Simulation summary

PdAs₂Se₂ (space group R3̄m), spin-orbit: if heavy by linear response in r2SCAN => electron-phonon mass enhancement parameter λ at the r2SCAN level, after any spin-orbit coupling correction 0.53
Pd₂Ba₃S (space group Cmmm), spin-orbit: if heavy by linear response in r2SCAN => electron-phonon mass enhancement parameter λ at the r2SCAN level, after any spin-orbit coupling correction 0.15
tetragonal pentamolybdenum trisilicide by linear response in r2SCAN => electron-phonon mass enhancement parameter λ at the r2SCAN level, after any spin-orbit coupling correction 0.48
InCdNi₂ (space group Fm3̄m), spin-orbit: if heavy by linear response in r2SCAN => electron-phonon mass enhancement parameter λ at the r2SCAN level, after any spin-orbit coupling correction 0.27
Ti₃ZrN₃ (space group Cm), spin-orbit: if heavy by linear response in r2SCAN => electron-phonon mass enhancement parameter λ at the r2SCAN level, after any spin-orbit coupling correction 0.46
Ba₃O₂ (space group P4/nmm), spin-orbit: if heavy by linear response in r2SCAN => electron-phonon mass enhancement parameter λ at the r2SCAN level, after any spin-orbit coupling correction 0.41
Fe5AlSi4 (space group P4/mmm) by linear response in r2SCAN => electron-phonon mass enhancement parameter λ at the r2SCAN level, after any spin-orbit coupling correction 0.07
Zr3Zn (space group P4/mmm), spin-orbit: if heavy by linear response in r2SCAN => electron-phonon mass enhancement parameter λ at the r2SCAN level, after any spin-orbit coupling correction 0.75
Sc3TiN3 (space group Cm), spin-orbit: if heavy by linear response in r2SCAN => electron-phonon mass enhancement parameter λ at the r2SCAN level, after any spin-orbit coupling correction 0.42
Mo₂Ca₂C₃ (space group C2/m), spin-orbit: if heavy by linear response in r2SCAN => electron-phonon mass enhancement parameter λ at the r2SCAN level, after any spin-orbit coupling correction 0.42
Pd₄La₅S (space group Immm), spin-orbit: if heavy by linear response in r2SCAN => electron-phonon mass enhancement parameter λ at the r2SCAN level, after any spin-orbit coupling correction 0.59
AlNbB₄ (space group P6/mmm), spin-orbit: if heavy by linear response in r2SCAN => electron-phonon mass enhancement parameter λ at the r2SCAN level, after any spin-orbit coupling correction 0.20
NbZr₂C₃ (space group P6₃/mmc), spin-orbit: if heavy by linear response in r2SCAN => electron-phonon mass enhancement parameter λ at the r2SCAN level, after any spin-orbit coupling correction 1.12
MnP-type palladium monogermanide (space group Pnma) by linear response in r2SCAN => electron-phonon mass enhancement parameter λ at the r2SCAN level, after any spin-orbit coupling correction 0.32
Nb₅YC₆ (space group C2/m), spin-orbit: if heavy by linear response in r2SCAN => electron-phonon mass enhancement parameter λ at the r2SCAN level, after any spin-orbit coupling correction 0.89
Nb₂ZrO (space group P4/nmm), spin-orbit: if heavy by linear response in r2SCAN => electron-phonon mass enhancement parameter λ at the r2SCAN level, after any spin-orbit coupling correction 1.18
ScNb2MoC3H (space group R3m), spin-orbit: if heavy by linear response in r2SCAN => electron-phonon mass enhancement parameter λ at the r2SCAN level, after any spin-orbit coupling correction 0.86
Al₇Zr₁₁ (space group P3̄1m), spin-orbit: if heavy by linear response in r2SCAN => electron-phonon mass enhancement parameter λ at the r2SCAN level, after any spin-orbit coupling correction 0.63
V4Mo2C5 (space group C2/m), spin-orbit: if heavy by linear response in r2SCAN => electron-phonon mass enhancement parameter λ at the r2SCAN level, after any spin-orbit coupling correction 0.46
Ti3Ru3AsP2 (space group P3), spin-orbit: if heavy by linear response in r2SCAN => electron-phonon mass enhancement parameter λ at the r2SCAN level, after any spin-orbit coupling correction 1.99
YB (space group P6₃/mmc), spin-orbit: if heavy by linear response in r2SCAN => electron-phonon mass enhancement parameter λ at the r2SCAN level, after any spin-orbit coupling correction 0.62
Be₂Ni (space group Fd3̄m), spin-orbit: if heavy by linear response in r2SCAN => electron-phonon mass enhancement parameter λ at the r2SCAN level, after any spin-orbit coupling correction 0.41
CuNi₂CoSi₄ (space group R3̄m), spin-orbit: if heavy by linear response in r2SCAN => electron-phonon mass enhancement parameter λ at the r2SCAN level, after any spin-orbit coupling correction 0.30
CuBaRb₂ (space group P3̄m1), spin-orbit: if heavy by linear response in r2SCAN => electron-phonon mass enhancement parameter λ at the r2SCAN level, after any spin-orbit coupling correction 0.19